{"formula": "ordered In0.75Al0.25As", "sg": "P-43m", "case": "Li_Al, an ordered alloy", "xc": "r2SCAN+rVV10 with HSE06 band edges", "remark": "a further charge may be stable", "most positive stable charge state [e]": -1, "lowest charge state that is stable [e]": -2}
{"formula": "2H-MoTe2", "sg": "P63/mmc", "case": "interstitial Ru", "xc": "r2SCAN+rVV10 with HSE06 band edges", "remark": "a lower state may be missing", "most positive stable charge state [e]": 1}
{"formula": "alpha-GeSe", "sg": "Pnma", "case": "Gd on Ge's site", "xc": "DD-RSH-CAM", "remark": "a further charge may be stable; this method missed its lab check", "most positive stable charge state [e]": 1, "lowest charge state that is stable [e]": 0.00}
{"formula": "wurtzite cadmium(II) selenide", "sg": "P6_3mc", "case": "Pt_i", "xc": "DD-RSH-CAM", "remark": "a lower state may be missing; a further charge may be stable; this method missed its lab check", "most positive stable charge state [e]": 2, "lowest charge state that is stable [e]": 0.00}
{"formula": "Aurivillius-phase strontium bismuth tantalum oxide", "sg": "Cmc2_1", "case": "Pt_Ta", "xc": "r2SCAN with HSE06 band edges", "remark": "a charge may not be stable; the carriers may be the host's own; a further charge may be stable", "most positive stable charge state [e]": 5}
{"formula": "ordered In0.125Al0.875N", "sg": "Cm", "case": "Pd_In, an ordered alloy", "xc": "DD-RSH-CAM", "most positive stable charge state [e]": 2}
{"formula": "ordered GeSe0.25S0.75", "sg": "P-1", "case": "B_Ge, an ordered alloy, on the 2i site with 2 S + 1 Se neighbours at a mean 2.47 Å", "xc": "DD-RSH-CAM", "remark": "a lower state may be missing; this method missed its lab check", "most positive stable charge state [e]": 1, "lowest charge state that is stable [e]": -1}
{"formula": "α-diarsenic triselenide", "case": "Co_i", "xc": "DD-RSH-CAM", "remark": "a lower state may be missing; this method missed its lab check", "most positive stable charge state [e]": 2, "lowest charge state that is stable [e]": -1}